Task: estimate the r2SCAN meta-GGA result for MgPd3Sb2 (magnesium palladium antimonide) (C2/m, #12).
Answer: Bader volume averaged over Mg sites 6.4 Å3, Bader volume averaged over Pd sites 20.7 Å3 and Bader volume averaged over Sb sites 23.3 Å3